DFT results

formula  space group  system  expt.  functional  remark  result
Na₂BiSbO₄  C2, #5  -  -  DFT-HSE06  doubtful: it includes the strain energy of another functional's geometry  energy of mixing from NaBiO2 and NaSbO2 in the C2/c structure -1.364 meV/atom
ordered NiGe₀.₅Si₀.₅  Pmc2₁, #26  -  -  DFT-r2SCAN  doubtful: it includes the strain energy of another functional's geometry  formation energy -0.34 eV/atom
TlSe-type TlInS2  I4/mcm  (100) surface, 11.6 Å film  -  DFT-PBEsol  -  ionization energy 5.77 eV
SnGeO4  Cmmm  (010) surface, 13.3 Å film  -  DFT-PBE  -  mean distance to the nearest neighbour 1.954 Å; distance between the film's outermost nuclei 12.59 Å; shortest distance between two atoms 1.865 Å
(100) Ti₂WSi₆ surface  C2/m, #12  d_slab = 8.1 Å  -  DFT-PBE  -  work function 4.16 eV
BaSrTe2  P4/mmm  -  -  DFT-PBEsol  -  highest zone-centre vibration of the computed cell 121.7 cm⁻¹; energy of mixing from BaTe and SrTe in the Fm-3m structure 22.88 meV/atom
InGaAl4N6  Cm  -  -  revPBE  doubtful: it includes the strain energy of another functional's geometry  formation energy -0.82 eV/atom
beta-brass (CuZn)  Pm3̄m, #221  -  -  DFT-PBEsol  -  density of states within about 0.4 eV of the Fermi level 0.242 states/eV per atom
BN  Fmm2  -  -  non-SCC DFTB+LJ (tight binding)  -  hole mass (harmonic mean over directions) 1.005 m_e
Te  Pm-3m  (001) surface, 6.4 Å film  Te (phase not stated): work function 4.95 eV (listed as electronic, not thermal, work function)  DFT-r2SCAN  -  work function 4.75 eV
(101̄0) NiAs-type TiS surface  -  d_slab = 5.6 Å  -  DFT-PBEsol  doubtful: it includes the strain energy of another functional's geometry  surface energy 1.21 J/m2
ordered Zr₀.₄Ti₀.₆N  R3̄m, #166  Bi dopant on a Zr site, 1/8 substitution  -  DFT-PBEsol  -  lattice constant a 3.095 Å; lattice constant c 37.95 Å; mean distance from the doped site to its 6 nearest neighbours 2.362 Å; change in volume per atom 1.958 %
TiWAlSn₃  Cc, #9  -  -  DFT-PBEsol  doubtful: the cell and its end members may not have kept one structure  energy of mixing from TiWSn4 and TiWAl4 in the Fdd2 structure 16.87 meV/atom
alpha-SnO  P4/nmm  sheet, 2 layers  SnO (P4/nmm): ionisation energy 4.65 eV (film, p-type, measured in air, photoelectron spectroscopy in air)  vdW-DF-C09  -  ionization energy 4.42 eV
(001) SnGe₂O₆ surface  C2/c, #15  d_slab = 10.6 Å  -  HSE06@PBE  -  calculated smallest direct gap 2.991 eV
Zr₃Si₃N₈  R3, #146  neutral Zr vacancy defect, 28 atoms/cell  -  DFT-PBE  doubtful: the moment doesn't fit the electron count, so bands are partly filled on this k-mesh  net spin moment of the cell 2.958 μB; largest spin moment on one atom 0.671 μB
LiCNS  P6₃mc, #186  O dopant on a N site, with 25% oxygen  -  rSCAN  -  net spin moment of the cell 1 μB; largest spin moment on one atom 0.217 μB
SnGeS4  P2/m  sheet, 2 layers  -  DFT (LDA)  doubtful: it includes the strain energy of another functional's geometry  cleavage energy 0.18 J/m2
rutile GeO₂  -  N dopant on an O site, 1-in-16 doping, with -2% equibiaxial strain parallel to (001)  -  DFT-PBEsol  -  net spin moment of the cell 1 μB
(100) ordered PbSe₀.₆Te₀.₄ surface  C2/m, #12  d_slab = 19.1 Å  -  vdW-DF  -  ionization energy 4.69 eV
Hf₂CN  P1̄, #2  Mo dopant on a Hf site (next to 2 C and 4 N), 1/16 substitution  -  SevenNet-0 (machine-learned potential)  -  substitution energy 3.19 eV
PdNi  R3̄m, #166  Cd dopant on a Pd site, with 12.5% cadmium  -  DFT-PBE  -  lattice constant a 2.706 Å; lattice constant c 25.72 Å; mean distance from the doped site to its 12 nearest neighbours 2.747 Å; change in volume per atom 1.800 %
Cd₅S₃SeTe  R3m, #160  -  -  PW91  -  calculated gap between filled and empty levels 0.000 eV
(112̄0) SnSi₂Ge₃ surface  P3m1, #156  8.1 Å thick hydrogen-passivated film  -  PET-OMat-S (machine-learned potential)  -  surface energy relative to the bulk and H2 molecules 0.123 J/m²
SrCl₂  P6̄2m, #189  -  SrCl2 (cubic, Fm-3m): formation enthalpy -828.9 kJ/mol (298 K)  DFT (LDA)  doubtful: it includes the strain energy of another functional's geometry  formation energy -2.75 eV/atom
CoPtGeSi  Pmc21  -  -  PET-OMat-S (machine-learned potential)  -  volume 14.2 Å³/atom
WMoTe4  Pmn21  -  -  PET-OMat-S (machine-learned potential)  doubtful: it includes the strain energy of another functional's geometry  formation energy -0.15 eV/atom
HfZrO4  Pc  (010) surface, 5.3 Å film  -  DFT-PBEsol  -  calculated band gap 3.82 eV
willemite-II Si₃N₄  I4̄3d, #220  neutral N vacancy defect, 28 atoms/cell  -  DFT (LDA)  -  net spin moment of the cell 1 μB; largest spin moment on one atom 0.188 μB
(100) cotunnite-type CaH₂ surface  Pnma, #62  d_slab = 8.9 Å  -  DFT-PBE  -  distance between the film's outermost nuclei 7.960 Å; shortest distance between two atoms 2.173 Å
Zr₃Ge₃N₈  C2, #5  -  -  DFT-PBE  -  volume 13.0 Å³/atom
Al₂GaTe₂S₂  Pm, #6  -  -  DFT-PBE  -  volume 26.7 Å³/atom